{"formula": "Ca adatom on Al4Ca(101) (I4/mmm, Al termination)", "case": "ideal cut, lowest-energy termination", "xc": "r2SCAN meta-GGA", "remark": "this method missed its lab check on pure metals' adatoms; a lower path may exist; this ideal face wouldn't be stable in equilibrium", "E_m∥, migration barrier in the [010] direction [eV]": 1.46}